| formula | case | method | remark | result |
|---|---|---|---|---|
| gaseous AsCl2(NH2) | - | PBE0-D3(BJ) | - | magnitude of the dipole moment 2.37 D; ε_HOMO -8.27 eV; calculated E_gap (HOMO-LUMO) 6.77 eV; E_ZPVE 75.2 kJ mol⁻¹; molar entropy under standard conditions of pressure, 298 K 341 J/(mol K); ω of the strongest IR band (harmonic) 580 cm-1 |
| gaseous [GaMe2Br]2 | - | PBE0-D3(BJ) | - | magnitude of the dipole moment 0.01 D; ε_HOMO -7.54 eV; calculated E_gap (HOMO-LUMO) 7.03 eV; E_ZPVE 385.1 kJ mol⁻¹; molar entropy under standard conditions of pressure, 298 K 548 J/(mol K); ω of the strongest IR band (harmonic) 782 cm-1 |
| gaseous ReO2Cl2 | name: dichlorodioxorhenium | ωB97M-V without VV10//ωB97X-D3(BJ) | - | magnitude of the dipole moment 0.56 D |
| gaseous LaH3 | - | PBE0-D3(BJ) | - | magnitude of the dipole moment 4.40 D; ε_HOMO -6.70 eV; calculated E_gap (HOMO-LUMO) 4.85 eV; E_ZPVE 32.3 kJ mol⁻¹; molar entropy under standard conditions of pressure, 298 K 248 J/(mol K); ω of the strongest IR band (harmonic) 1326 cm-1 |
| isolated neutral Be–Br diatomic system | for the lowest state found, signed by the polarity of the bromine end | scalar-relativistic r2SCAN | - | dipole moment with the atoms 0.35 Å apart 0.01 D; dipole moment with the atoms 0.4 Å apart -1.21 D; dipole moment with the atoms 0.45 Å apart -1.23 D; dipole moment with the atoms 0.5 Å apart -0.84 D; dipole moment with the atoms 0.6 Å apart 0.13 D; dipole moment with the atoms 0.7 Å apart 1.30 D |
| isolated neutral P–W diatomic system | for the lowest state found, signed by the polarity of the tungsten end | scalar-relativistic r2SCAN | - | dipole moment with the atoms 1.2 Å apart 0.96 D; dipole moment with the atoms 1.3 Å apart -0.80 D; dipole moment with the atoms 1.4 Å apart -0.04 D; dipole moment with the atoms 1.5 Å apart 0.93 D; dipole moment with the atoms 1.6 Å apart 1.66 D; dipole moment with the atoms 1.8 Å apart 2.71 D |
| gaseous ReS3 | name: rhenium trisulfide | ωB97M-V without VV10//ωB97X-D3(BJ) | - | magnitude of the dipole moment 0.70 D |
| gaseous Mo(HCOO)(OH)Br2 | - | ωB97X-D3(BJ) | - | permanent electric dipole moment (μ) 4.07 D |
| isolated neutral K–Ba diatomic system | for the lowest state found, signed by the polarity of the barium end | scalar-relativistic r2SCAN | - | dipole moment with the atoms 3.25 Å apart -2.27 D; dipole moment with the atoms 3.5 Å apart -2.62 D; dipole moment with the atoms 3.75 Å apart -1.07 D |
| gaseous GaMe3(OH2) | - | PBE0-D3(BJ) | - | magnitude of the dipole moment 2.95 D; ε_HOMO -6.96 eV; calculated E_gap (HOMO-LUMO) 6.16 eV; E_ZPVE 344.6 kJ mol⁻¹; molar entropy under standard conditions of pressure, 298 K 427 J/(mol K); ω of the strongest IR band (harmonic) 409 cm-1 |
| gaseous Y(NH2)3 | name: triamidoyttrium | ωB97M-V without VV10//ωB97X-D3(BJ) | - | magnitude of the dipole moment 0.00 D |
| isolated neutral Y–I diatomic system | for the lowest state found, signed by the polarity of the iodine end | scalar-relativistic r2SCAN | - | dipole moment with the atoms 1.4 Å apart 1.05 D; dipole moment with the atoms 1.5 Å apart -0.44 D; dipole moment with the atoms 1.6 Å apart -1.33 D; dipole moment with the atoms 1.8 Å apart -1.94 D; dipole moment with the atoms 2 Å apart -1.70 D; dipole moment with the atoms 2.2 Å apart -1.44 D |
| isolated neutral B–Rb diatomic system | for the lowest state found, signed by the polarity of the rubidium end | scalar-relativistic r2SCAN | - | dipole moment with the atoms 0.4 Å apart -0.94 D; dipole moment with the atoms 0.45 Å apart -0.95 D; dipole moment with the atoms 0.5 Å apart -0.96 D; dipole moment with the atoms 0.6 Å apart -0.99 D; dipole moment with the atoms 0.7 Å apart 2.25 D; dipole moment with the atoms 0.8 Å apart 3.18 D |
| gaseous W(CO)2(PH3) | name: dicarbonyl(phosphine)tungsten | ωB97M-V without VV10//ωB97X-D3(BJ) | - | magnitude of the dipole moment 6.31 D |
| gaseous Os(tfac)2(CO)2 | from the crystal with space group P-1, 2 formula units per primitive cell, hypothetical packing copied from the Ru analogue, an ordered model of a disordered crystal | rev-vdW-DF2 | - | net dipole moment 0.31 D; mean Os-C bond length 1.876 Å; mean Os-O bond length 2.075 Å |
| gaseous SiMeBr2 | name: dibromo(methyl)silicon | ωB97M-V without VV10//ωB97X-D3(BJ) | - | magnitude of the dipole moment 1.95 D |
| gaseous Mn2(C8H19N2)2(NEt2)2 (C8H19N2 has SMILES CC[N-]C(C)(C)CN(C)C) | from the crystal with space group P-1, 2 formula units per primitive cell | rev-vdW-DF2 | the crystal's bond lengths may be wrong, to judge by measurements | net dipole moment 0.00 D; mean Mn-N bond length 2.100 Å; mean bridged Mn-Mn distance 2.493 Å |
| gaseous [InH2(OiPr)]2 | - | PBE0-D3(BJ) | - | magnitude of the dipole moment 0.02 D; ε_HOMO -7.36 eV; calculated E_gap (HOMO-LUMO) 6.87 eV; E_ZPVE 581.6 kJ mol⁻¹; molar entropy under standard conditions of pressure, 298 K 535 J/(mol K); ω of the strongest IR band (harmonic) 1833 cm-1 |
| an isolated pair of neutral Nb and In atoms | lowest electronic state found, positive if the In end is positive | scalar-relativistic r2SCAN | - | dipole moment with the atoms 0.8 Å apart -4.59 D; dipole moment with the atoms 0.9 Å apart -5.06 D; dipole moment with the atoms 1 Å apart -5.58 D; dipole moment with the atoms 1.1 Å apart -5.87 D; dipole moment with the atoms 1.2 Å apart -5.66 D; dipole moment with the atoms 1.3 Å apart -6.10 D |
| isolated neutral Fe–Ru diatomic system | for the lowest state found, signed by the polarity of the ruthenium end | scalar-relativistic r2SCAN | - | dipole moment with the atoms 2 Å apart 0.10 D |
| gaseous TiCl(OEt) | name: chloro(ethoxo)titanium | ωB97M-V without VV10//ωB97X-D3(BJ) | - | magnitude of the dipole moment 3.55 D |
| gaseous TaCl(OEt) | name: chloro(ethoxo)tantalum | ωB97M-V without VV10//ωB97X-D3(BJ) | a ground state's spin is unsure; spin-contaminated | magnitude of the dipole moment 3.74 D |
| gaseous Mo(OC6H5)(OH)F4 | - | ωB97X-D3(BJ) | - | permanent electric dipole moment (μ) 5.44 D |
| gaseous TeHF | name: fluorohydridotellurium | ωB97M-V without VV10//ωB97X-D3(BJ) | - | magnitude of the dipole moment 2.21 D |